First-principles data

A pair made of an O interstitial and a Ge dopant on a La site (Oᵢ–Ge(La)) in hexagonal lanthanum oxide was studied in DFT-r2SCAN (remark: the host may rearrange around Ge_La–O_i(-3); some electrons of Ge_La–O_i(-5) may be the host's own; the host may rearrange around Ge_La–O_i(-5)), where its (5−/3−) defect level above the top of the valence band equals 4.07 eV.
An Al dopant on a Si site (Al(Si)) in zirconium silicate (ZrSiO₄) [I4₁/amd, no. 141] was studied in PBE0, where its (0/1+) defect level above the top of the valence band equals 0.58 eV and its acceptor ionization energy (1−/0) equals 0.99 eV.
A F dopant on a S site (F(S)) in BaLaAuSeS₂ [Cmcm, no. 63] was studied in r2SCAN+rVV10 with HSE06 band edges (remark: further charges may be stable), where its (1−/1+) defect level above the top of the valence band equals 1.46 eV and its (1−/1+) defect level below the bottom of the conduction band equals 0.97 eV.
Interstitial O in NdGa3(BO3)4 [R32] was studied in r2SCAN with HSE06 band edges (remark: further charges may be stable; 4f levels left out), where its acceptor ionization energy (1−/0) equals 2.28 eV, its (1−/0) defect level below the bottom of the conduction band equals 4.36 eV, its (2−/1−) defect level above the top of the valence band equals 3.24 eV and its (2−/1−) defect level below the bottom of the conduction band equals 3.41 eV.
H in an interstitial position (Hᵢ) in Al₂Si₂O₇ [C2/m, no. 12] was studied in DD-RSH-CAM (remark: The perfect crystal gains by a distortion that a defect or a carrier set off in another calculation, so it is probably unstable at 0 K, and these numbers are for the undistorted form), where its (1−/1+) defect level above the top of the valence band equals 6.65 eV and its (1−/1+) defect level below the bottom of the conduction band equals 2.87 eV.
Within r2SCAN+rVV10 with HSE06 band edges, N on Te's site in BaTe3 [P-421m] (site 4e at 0.2 0.7 0.5) is found to have a (0/1+) defect level above the top of the valence band of 0.21 eV, a donor ionization energy (0/1+) of 1.28 eV, an acceptor ionization energy (1−/0) of 0.66 eV and a (1−/0) defect level below the bottom of the conduction band of 0.84 eV.
Within r2SCAN with HSE06 band edges, Cr on In's site in Bi2In4S9 [P-3c1] (site 4d at 1/3 2/3 0.02) (remark: further charges may be stable) is found to have an acceptor ionization energy (1−/0) of 1.76 eV and a (1−/0) defect level below the bottom of the conduction band of 0.19 eV.
Within DFT-HSE06, a pair made of a vacant O site and a N dopant on an O site (Va(O)–N(O)) in bixbyite yttrium oxide (remark: N_O–v_O(+5) may not be converged) is found to have a (4+/5+) defect level above the top of the valence band of 0.45 eV and a (4+/5+) defect level below the bottom of the conduction band of 5.21 eV.
A B dopant on a Si site (B(Si)) in silicon dicarbodiimide (Si(CN₂)₂) [Pn3̄m, no. 224] was studied in DFT-HSE06 (remark: further charges may be stable; The perfect crystal gains by a distortion that a defect or a carrier set off in another calculation, so it is probably unstable at 0 K, and these numbers are for the undistorted form), where its (0/1+) defect level above the top of the valence band equals 0.28 eV, its donor ionization energy (0/1+) equals 5.29 eV, its acceptor ionization energy (1−/0) equals 0.76 eV and its (1−/0) defect level below the bottom of the conduction band equals 4.82 eV.
Within r2SCAN with HSE06 band edges, S on Zn's site in HgZnS2 [Pmn21] is found to have a (1+/2+) defect level above the top of the valence band of 0.02 eV, a (1+/2+) defect level below the bottom of the conduction band of 1.47 eV, a (0/1+) defect level above the top of the valence band of 0.47 eV, a donor ionization energy (0/1+) of 1.02 eV, a (2−/0) defect level above the top of the valence band of 1.17 eV and a (2−/0) defect level below the bottom of the conduction band of 0.32 eV.
A Ti-on-Hf antisite defect (Ti(Hf)) in CaHfTi₂O₇ [P1̄, no. 2] (atomic position 2i: 0.5, 0.76, 0.97) was studied in r2SCAN with HSE06 band edges (remark: further charges may be stable), where its (0/4+) defect level above the top of the valence band equals 1.08 eV and its (0/4+) defect level below the bottom of the conduction band equals 3.55 eV.
Within DFT-HSE06, H in an interstitial position (Hᵢ) in AgCd₂InSe₄ [I4̄2m, no. 121] is found to have a (0/1+) defect level above the top of the valence band of 1.18 eV and a donor ionization energy (0/1+) of 0.01 eV.
A vacant O site (Va(O)) in barium orthogermanate (Ba₂GeO₄) [P2₁/c, no. 14] (4e (0.15, 0.18, 0.14)) was studied in DD-RSH-CAM, where its (0/2+) defect level above the top of the valence band equals 4.17 eV and its (0/2+) defect level below the bottom of the conduction band equals 3.39 eV.
Within r2SCAN with HSE06 band edges, interstitial Ba in BaCu2Se2 [Pnma] (remark: further charges may be stable) is found to have a (0/2+) defect level above the top of the valence band of 1.47 eV and a (0/2+) defect level below the bottom of the conduction band of 0.22 eV.
Within r2SCAN with HSE06 band edges, a Li dopant on a Ca site (Li(Ca)) in calcium stannate (CaSnO₃) [R3̄, no. 148] is found to have an acceptor ionization energy (1−/0) of 1.28 eV and a (1−/0) defect level below the bottom of the conduction band of 3.51 eV.
A vacant Cu site (Va(Cu)) in Sr₉Cu₂Zn₄O₁₄ [C2/m, no. 12] was studied in DFT-HSE06, where its (0/1+) defect level above the top of the valence band equals 0.94 eV, its donor ionization energy (0/1+) equals 2.69 eV, its acceptor ionization energy (1−/0) equals 0.97 eV and its (1−/0) defect level below the bottom of the conduction band equals 2.66 eV.